Computed values

formula & space group & method & transverse speed of sound in a polycrystal [km/s] & elastic Debye temperature [K] \\
\hline
ordered K$_{0.5}$Rb$_{0.5}$MgAgTe$_2$ & C222, no. 21 & GGA-PBEsol & 1.422 & 152.1 \\
Cu$_4$Ni$_2$Sn$_3$Sb$_3$ & R32, no. 155 & PET-OMat-S (machine-learned potential) & 2.009 & 253.2 \\
Ti3ReAu2 & P4/mmm & GGA-PBEsol & 2.286 & 303.0 \\
Li2AlInSeS3 & P1 & GGA-PBEsol & 2.369 & 282.8 \\
BaSrZr2O6 & R3 & MACE-MPA-0 (machine-learned potential) & 2.941 & 386.9 \\
TaAl & Cmmm, no. 65 & r²SCAN & 2.314 & 303.8 \\
ordered Mg$_{0.75}$Zn$_{0.25}$SiAs$_2$ & P1, no. 1 & PET-MAD-S 1.6 (machine-learned potential) & 2.961 & 344.7 \\
Y2SeS2 & C2/m & PET-OMat-S (machine-learned potential) & 2.907 & 318.9 \\